DFT results

| compound | case | functional | remark | core-level C 1s binding-energy shift (relative to C bonded to 3 H and C in gaseous Hf(OiPr)4) [eV] |
|---|---|---|---|---|
| α-cristobalite SiO2(101) with 4.9 single silanols per nm² | C atom (in C6H15HfO3; bonded to 3 H and C; one of 4 alike) of the adsorbed product of the step O-Hf(OiPr)3* + H2O → O-Hf(OH)(OiPr)2* + iPrOH (earlier: Hf(OiPr)4 monomer binds at O-H and loses OiPr as iPrOH), coverage 0.61 per nm² | HSE06 ΔSCF on r²SCAN+rVV10 geometries | not checked against measurements; the product may have lower forms | -0.12 |